First-principles data

[r2SCAN] BaPdSb2 (Cmcm): plasma energy ħω_p along a = 3.7 eV, Drude plasma frequency along b = 2.0 eV, plasma frequency ω_p along c = 4.3 eV
[r2SCAN] C15 LaRh2 (No. 227): plasma energy ħω_p = 3.7 eV, rms Fermi velocity √⟨v_F²⟩ = 0.48 ×10⁶ m/s, logarithmic average phonon frequency ω_log = 12 meV, λ-weighted rms phonon frequency √⟨ω²⟩ = 14 meV, product λ⟨ω²⟩ of electron-phonon coupling strength and mean-square phonon energy = 61 meV², phonon energy at which the cumulative electron-phonon coupling λ(ω) reaches half its total = 13 meV
[PBEsol] Mn3B2 (No. 127): Drude plasma energy ħω_p in the majority-spin channel = 2.0 eV, Fermi-level DOS of majority-spin electrons = 0.65 per eV per atom, electron-phonon coupling strength in the majority-spin channel = 0.78, λ_tr (majority spin) = 0.78, ω_p for minority-spin electrons = 2.9 eV, minority-spin DOS at E_F = 0.24 per eV per atom
[r2SCAN] Ti8C5 (No. 166): plasma energy ħω_p along a = 1.9 eV, plasma frequency ω_p along c = 1.9 eV
[r2SCAN] YRhAl (Pnma): plasma energy ħω_p = 3.7 eV, rms Fermi velocity √⟨v_F²⟩ = 0.41 ×10⁶ m/s, spin-summed density of states at the Fermi energy = 0.60 per eV per atom, dimensionless electron–phonon coupling (EPC) strength λ = 0.54, electron-phonon coupling parameter for transport = 0.54, phonon energy at 50% of the integrated transport EPC strength λ_tr = 14 meV
[r2SCAN] Zr5SiSb3 (No. 193): plasma energy ħω_p = 2.6 eV, rms Fermi velocity √⟨v_F²⟩ = 0.35 ×10⁶ m/s, spin-summed density of states at the Fermi energy = 0.43 per eV per atom, dimensionless electron–phonon coupling (EPC) strength λ = 0.35, electron-phonon coupling parameter for transport = 0.34, phonon energy at 50% of the integrated transport EPC strength λ_tr = 18 meV
[r2SCAN] BaPdAs (No. 187): plasma energy ħω_p = 4.3 eV, rms Fermi velocity √⟨v_F²⟩ = 0.63 ×10⁶ m/s, spin-summed density of states at the Fermi energy = 0.47 per eV per atom, dimensionless electron–phonon coupling (EPC) strength λ = 0.49, electron-phonon coupling parameter for transport = 0.50, phonon energy at 50% of the integrated transport EPC strength λ_tr = 9.7 meV
[r2SCAN] SrRh6As4 (No. 187): plasma energy ħω_p = 3.1 eV, rms Fermi velocity √⟨v_F²⟩ = 0.36 ×10⁶ m/s, spin-summed density of states at the Fermi energy = 0.46 per eV per atom, dimensionless electron–phonon coupling (EPC) strength λ = 0.45, electron-phonon coupling parameter for transport = 0.46, phonon energy at 50% of the integrated transport EPC strength λ_tr = 16 meV
[PBEsol + spin-orbit coupling] Hf2Ag (No. 139): plasma energy ħω_p = 3.6 eV, rms Fermi velocity √⟨v_F²⟩ = 0.48 ×10⁶ m/s, spin-summed density of states at the Fermi energy = 0.42 per eV per atom, dimensionless electron–phonon coupling (EPC) strength λ = 0.22, electron-phonon coupling parameter for transport = 0.23, phonon energy at 50% of the integrated transport EPC strength λ_tr = 11 meV
[r2SCAN] ErNi2Ge2 (No. 139): plasma energy ħω_p = 5.0 eV, rms Fermi velocity √⟨v_F²⟩ = 0.51 ×10⁶ m/s, spin-summed density of states at the Fermi energy = 0.57 per eV per atom, dimensionless electron–phonon coupling (EPC) strength λ = 0.47, electron-phonon coupling parameter for transport = 0.50, phonon energy at 50% of the integrated transport EPC strength λ_tr = 11 meV
[r2SCAN] TmNi4In (F-43m): plasma energy ħω_p = 3.5 eV, rms Fermi velocity √⟨v_F²⟩ = 0.30 ×10⁶ m/s, spin-summed density of states at the Fermi energy = 0.75 per eV per atom, dimensionless electron–phonon coupling (EPC) strength λ = 0.24, electron-phonon coupling parameter for transport = 0.26, phonon energy at 50% of the integrated transport EPC strength λ_tr = 16 meV
[r2SCAN] C15 LaMg2 (No. 227): plasma energy ħω_p = 3.4 eV, rms Fermi velocity √⟨v_F²⟩ = 0.42 ×10⁶ m/s, logarithmic average phonon frequency ω_log = 8.6 meV, λ-weighted rms phonon frequency √⟨ω²⟩ = 12 meV, product λ⟨ω²⟩ of electron-phonon coupling strength and mean-square phonon energy = 80 meV², phonon energy at which the cumulative electron-phonon coupling λ(ω) reaches half its total = 7.3 meV
[PBEsol + spin-orbit coupling] Y3RhAu2In3 (P-62m): plasma energy ħω_p along a = 2.4 eV, plasma frequency ω_p along c = 4.8 eV
[r2SCAN] NbW6Mo (P4/mmm): plasma energy ħω_p = 6.4 eV, rms Fermi velocity √⟨v_F²⟩ = 0.85 ×10⁶ m/s, spin-summed density of states at the Fermi energy = 0.35 per eV per atom, dimensionless electron–phonon coupling (EPC) strength λ = 0.21, electron-phonon coupling parameter for transport = 0.23, phonon energy at 50% of the integrated transport EPC strength λ_tr = 21 meV
[r2SCAN] Nb5S4 (No. 87): plasma energy ħω_p = 3.1 eV, rms Fermi velocity √⟨v_F²⟩ = 0.36 ×10⁶ m/s, spin-summed density of states at the Fermi energy = 0.49 per eV per atom, dimensionless electron–phonon coupling (EPC) strength λ = 0.77, electron-phonon coupling parameter for transport = 0.94, phonon energy at 50% of the integrated transport EPC strength λ_tr = 18 meV
[PBEsol + spin-orbit coupling] NaCl-type PaAs: plasma energy ħω_p = 2.5 eV, rms Fermi velocity √⟨v_F²⟩ = 0.19 ×10⁶ m/s, spin-summed density of states at the Fermi energy = 1.43 per eV per atom, dimensionless electron–phonon coupling (EPC) strength λ = 0.09, electron-phonon coupling parameter for transport = 0.09, phonon energy at 50% of the integrated transport EPC strength λ_tr = 13 meV
[r2SCAN] ZrCu2Zn (Fm-3m): plasma energy ħω_p = 4.5 eV, rms Fermi velocity √⟨v_F²⟩ = 0.60 ×10⁶ m/s, logarithmic average phonon frequency ω_log = 11 meV, λ-weighted rms phonon frequency √⟨ω²⟩ = 15 meV, product λ⟨ω²⟩ of electron-phonon coupling strength and mean-square phonon energy = 74 meV², phonon energy at which the cumulative electron-phonon coupling λ(ω) reaches half its total = 9.7 meV
[PBEsol + spin-orbit coupling] Bi2SbTe (No. 166): plasma energy ħω_p = 6.9 eV, rms Fermi velocity √⟨v_F²⟩ = 1.10 ×10⁶ m/s, logarithmic average phonon frequency ω_log = 7.4 meV, λ-weighted rms phonon frequency √⟨ω²⟩ = 8.7 meV, product λ⟨ω²⟩ of electron-phonon coupling strength and mean-square phonon energy = 57 meV², phonon energy at which the cumulative electron-phonon coupling λ(ω) reaches half its total = 8.7 meV
[r2SCAN] La3NiPd2Sn3 (No. 189): plasma energy ħω_p = 2.0 eV, rms Fermi velocity √⟨v_F²⟩ = 0.40 ×10⁶ m/s, spin-summed density of states at the Fermi energy = 0.22 per eV per atom, dimensionless electron–phonon coupling (EPC) strength λ = 0.13, electron-phonon coupling parameter for transport = 0.14, phonon energy at 50% of the integrated transport EPC strength λ_tr = 11 meV
[r2SCAN] NbAs (No. 187): plasma energy ħω_p = 2.0 eV, rms Fermi velocity √⟨v_F²⟩ = 0.38 ×10⁶ m/s, logarithmic average phonon frequency ω_log = 18 meV, λ-weighted rms phonon frequency √⟨ω²⟩ = 24 meV, product λ⟨ω²⟩ of electron-phonon coupling strength and mean-square phonon energy = 46 meV², phonon energy at which the cumulative electron-phonon coupling λ(ω) reaches half its total = 23 meV
[r2SCAN] La3Ni2B2N3 (I4/mmm): plasma energy ħω_p = 4.2 eV, rms Fermi velocity √⟨v_F²⟩ = 0.53 ×10⁶ m/s, logarithmic average phonon frequency ω_log = 27 meV, λ-weighted rms phonon frequency √⟨ω²⟩ = 37 meV, product λ⟨ω²⟩ of electron-phonon coupling strength and mean-square phonon energy = 650 meV², phonon energy at which the cumulative electron-phonon coupling λ(ω) reaches half its total = 24 meV
[r2SCAN] CaCu2Si2 (No. 139): plasma energy ħω_p = 6.0 eV, rms Fermi velocity √⟨v_F²⟩ = 0.87 ×10⁶ m/s, logarithmic average phonon frequency ω_log = 22 meV, λ-weighted rms phonon frequency √⟨ω²⟩ = 29 meV, product λ⟨ω²⟩ of electron-phonon coupling strength and mean-square phonon energy = 230 meV², phonon energy at which the cumulative electron-phonon coupling λ(ω) reaches half its total = 23 meV
[r2SCAN] Tm2Cu2In (No. 127): plasma energy ħω_p along a = 3.3 eV, plasma frequency ω_p along c = 5.4 eV
[r2SCAN] Heusler YCu2In (No. 225): plasma energy ħω_p = 5.0 eV, rms Fermi velocity √⟨v_F²⟩ = 0.70 ×10⁶ m/s, logarithmic average phonon frequency ω_log = 11 meV, λ-weighted rms phonon frequency √⟨ω²⟩ = 13 meV, product λ⟨ω²⟩ of electron-phonon coupling strength and mean-square phonon energy = 65 meV², phonon energy at which the cumulative electron-phonon coupling λ(ω) reaches half its total = 11 meV